Calculated properties

Q: What does B3LYP-D4/C-PCM with 12 explicit outer waters give for aqueous [In(OH)3(H2O)3] (octahedral, singlet)?
A: The mean In–O(hydroxo) distance is 2.135 Å, the mean indium–oxygen distance for inner-sphere water ligands is 2.292 Å, the mean H-bond count with outer waters (solute as donor) is 8.5 and the mean H-bond count with outer waters (solute as acceptor) is 7.

Task: estimate the B3LYP-D4/C-PCM with 12 explicit outer waters result for [In(OH)2(H2O)4]⁺ in aqueous solution (octahedral coordination, spin singlet).
Answer: mean In–O(hydroxo) distance 2.117 Å, mean indium–oxygen distance for inner-sphere water ligands 2.250 Å, mean H-bond count with outer waters (solute as donor) 9.5 and mean H-bond count with outer waters (solute as acceptor) 4